Simulation summary

Crystal	Symmetry	Theory	Remark	Energy of mixing from Sc2Ge2Se5 and Sc2Ge2S5 in the P-3m1 structure [meV/atom]
Sc2Ge2Se2S3	P3m1	DFT (LDA)	doubtful: it includes the strain energy of another functional's geometry	11.28